Q: What does DFT-r2SCAN give for the (110) face of D022 vanadium trialuminide?
A: The surface formation energy is 1.97 J/m².

Task: estimate the r²SCAN+rVV10 result for Cs$_2$NaNpCl$_6$ (Fm$\bar{3}$m, #225).
Answer: atomic volume 31.7 Å³ per atom

Task: estimate the r²SCAN+rVV10 result for Ba$_2$Bi$_2$O$_2$Se$_3$ (C2/m, #12).
Answer: VB-edge O(p) orbital fraction 6 %

Q: What does r²SCAN+U give for Cs2CuFeF6 (I4/mmm)?
A: The mass density is 4.84 g/cm3.

Task: estimate the DFT-r2SCAN result for PaAl$_2$ (Fd$\bar{3}$m, #227).
Answer: ΔE$_f$ -0.33 eV per atom

Q: What does DFT-r2SCAN give for LaLu$_3$O$_6$ (P2$_1$/m, #11)?
A: The ΔE$_f$ is -3.78 eV per atom.

Task: estimate the DFT-PBE result for CrHS$_2$ (R3m, #160).
Answer: magnetic moment per atom 0.00 Bohr magnetons per atom

Task: estimate the DFT-r2SCAN result for FeCo$_3$P$_4$ (Pmc2$_1$, #26).
Answer: maximum local magnetic moment 0.26 μB, μ$_{0M}$ 0.04 T, abs((N_↑ − N_↓)/(N_↑ + N_↓)) at E$_F$ 34 % and energetic preference for ferromagnetism over the lowest-lying alternative ordering 11 meV per magnetic atom

Q: What does DFT-r2SCAN give for Zr$_5$OsC$_3$ (P4/nmm, #129)?
A: The magnetic moment per atom is 0.00 Bohr magnetons per atom.

Q: What does r²SCAN+rVV10 give for VSe$_2$I$_2$ (C2/m, #12)?
A: The ΔE$_f$ is -0.51 eV per atom.

Task: estimate the DFT-r2SCAN result for GaAlO$_3$ (R$\bar{3}$, #148).
Answer: frequency of the most intense Raman mode above 50 cm⁻¹ 731 1/cm, Raman scattering efficiency of the strongest peak above 50 cm⁻¹ 27.2 10⁻⁹ per cm and steradian, total Raman efficiency S$_{tot}$ for shifts above 50 cm⁻¹ without LO lines 52.3 10⁻⁹ per cm and steradian, area fraction of the strongest peak in the Raman spectrum 52 % and ω$_{max}$(Γ) without LO-TO splitting 731 1/cm

Q: What does r²SCAN+rVV10 give for TlF (P4/nmm)?
A: The mass density is 9.12 g/cm3, the energy relative to competing phases is -237 meV/atom and the energy of cohesion is 3.51 eV per atom.
When TlF (Pbcm) is measured, the density is 8.4 g/cm³ and the cohesive energy is 582 kJ/mol (heats of formation).

Q: What does DFT-r2SCAN give for BaEuBe$_2$Si$_2$ (P$\bar{3}$m1, #164)?
A: The incompressibility is 58 GPa.

Q: What does DFT-r2SCAN give for TlBaAlF$_6$ (P4/nmm, #129)?
A: The ΔE$_f$ is -3.59 eV per atom.

Q: What does r²SCAN+rVV10 give for NbI2Br2 (Immm)?
A: The ΔE$_f$ is -0.83 eV per atom.

Task: estimate the r²SCAN+rVV10 result for lutetium oxyfluoride (P4$_2$/mmc, #131).
Answer: magnetic moment per atom 0.00 Bohr magnetons per atom